Calculated properties

Within r2SCAN+rVV10, the (12-1) facet of AgCuGa2Te2Se2 in No. 5 is found to have a surface energy σ of 0.5 J/m².

The (001) facet of CuCrRhSe4 in No. 74 was studied in DFT (r2SCAN), where its surface energy σ equals 0.7 J/m².